Simulation summary

r2SCAN+rVV10 predicts that the reaction Zr-O + H2 → Zr-H + H-O of one molecule with one Zr-O bond in non-crystalline Zr₂Al₂O₇ (at one 2.12 Å bond picked for a low transition state, with the attacked Zr bonded to 6 O, and the leaving O to 2 Al and 1 Zr at angles of 108° and 130° to the bond, at the transition state) (remark: a learned potential made the glass; the attacked bond doesn't fully break) has a distance between the attacked Zr and the leaving O of 2.27 Å, a d(Zr–H) between the attacked atom and the attacking atom from the molecule of 2.25 Å, an interatomic distance between the reacting molecule's attacking H and the migrating H of 1.18 Å and a distance between the leaving O and the transferred H of 1.11 Å.